Formula, Symmetry, Case, Method, Remark, Static dielectric constant, measured
zincblende CdS, "F4̄3m, #216", +0.75% biaxial strain in the (110) plane, PBEsol, doubtful, 10.1, unstrained CdS (P63mc): static permittivity = 9.4